We ran r²SCAN on Sb substituting for Se (Sb(Se)) (next to 3 Cd and 1 Hg) in monoclinic ordered Cd0.75Hg0.25Se0.5Te0.5 (Pm) (1/8 substitution) and found that its cell parameter a is 7.828 angstrom, its lattice parameter b is 4.493 angstrom, its c-axis lattice parameter is 7.840 angstrom, its average distance from the dopant site to its 4 nearest neighbors is 2.766 angstrom and its ΔV/V (per-atom volumes) is 0.982 %.
We ran r²SCAN on W substituting for Zr (W(Zr)) in hexagonal ordered Hf0.5Zr0.5N (P-6m2) (1/9 substitution) and found that its cell parameter a is 3.144 angstrom, its c-axis lattice parameter is 5.469 angstrom, its average distance from the dopant site to its 6 nearest neighbors is 2.216 angstrom and its ΔV/V (per-atom volumes) is -1.128 %.
When orthorhombic ScAsSe (Pnma) is calculated with HSE, the cell parameter a is 6.929 angstrom, the lattice parameter b is 3.705 angstrom, the c-axis lattice parameter is 9.146 angstrom, the volumetric mass density is 5.626 g/cm3, the average nearest-neighbor distance is 2.684 angstrom and the minimum nearest-neighbour distance is 2.489 angstrom.
When tetragonal BaFeRhAs2 (I-4m2) is calculated with r²SCAN, the cell parameter a is 4.007 angstrom, the c-axis lattice parameter is 12.82 angstrom, the volumetric mass density is 7.197 g/cm3, the average nearest-neighbor distance is 2.586 angstrom and the minimum nearest-neighbour distance is 2.375 angstrom.